Simulation summary

## fluorinated monoclinic HfO2(-111), with 18.3 F per nm², surface O atom (bonded to 3 Hf; 4.7 Å below the adsorbate-free surface's top heavy atom; one of 2 alike) beside intact adsorbed MgCp2, coverage 0.76 per nm²
r2SCAN+rVV10 results
remark: the surface is metastable, as it has a lower form; partly dissociated, with a bond stretched by over 18%; a bond of the surface opens
smallest bonded O–Hf distance: 2.04 Å
longest O-Hf bond distance: 2.09 Å